First-principles data

PBEsol run on NaRuO3 (space group P21/m) finished: net magnetic moment μ = 0.19 μB/atom
revTPSS run on CaO6Pb2Ru (space group R-3, No. 148) finished: net magnetic moment μ = 0.18 μB/atom
HSE06 run on B2 MnNi, uniaxially strained by +1.6% along [110], zero transverse strain finished: net magnetic moment μ = 2.50 μB/atom
HSE03 run on Ca2F2FeO2 (space group I4/mmm, No. 139) finished: net magnetic moment μ = 0.57 μB/atom
HISS run on Co2CuAl (space group I4/mmm) (remark: doubtful: the cell isn't fully relaxed) finished: net magnetic moment μ = 0.97 μB/atom
LDA run on MoS2Se2V (space group P-6m2, No. 187) finished: net magnetic moment μ = 0.04 μB/atom
optB86b-vdW+SOC run on MnP2 (space group P6/mmm, No. 191) (remark: not the ground state) finished: net magnetic moment μ = 0.00 μB/atom
r2SCAN run on KCoO2 (space group P4/nmm), +2% biaxial strain in the (001) plane (remark: not the ground state) finished: net magnetic moment μ = 1.00 μB/atom
TM run on RhNi2Ag3 (space group P4/mmm) finished: net magnetic moment μ = 0.25 μB/atom
optB88-vdW run on AlGaMn6N2 (space group Fm-3m, No. 225) finished: net magnetic moment μ = 0.57 μB/atom
r2SCAN run on FeNiPt2 (space group P4/mmm, No. 123), ε_[001] = -2.25%, uniaxial finished: net magnetic moment μ = 1.29 μB/atom
mBEEF run on B2 MnPd (space group Pm-3m) (remark: not the ground state) finished: net magnetic moment μ = 2.33 μB/atom
r2SCAN run on CoPdCu (space group Imm2) finished: net magnetic moment μ = 0.76 μB/atom
PBEsol run on MgRhNi2C (space group P4/mmm), on the lattice of MgCoNi2C finished: net magnetic moment μ = 0.00 μB/atom
r²SCAN+rVV10 run on B2 CoFe (space group Pm-3m, No. 221), biaxially strained by +2.4% in the (110) plane finished: net magnetic moment μ = 2.42 μB/atom; vs experiment: unstrained CoFe (ordered CsCl type, Pm-3m): saturation moment per atom = 2.5 μB (298 K, atomically ordered, approximate value)
BLYP run on FeNbV (space group Imma, No. 74), +2.4% biaxial strain in (010), no Poisson relaxation finished: net magnetic moment μ = 0.26 μB/atom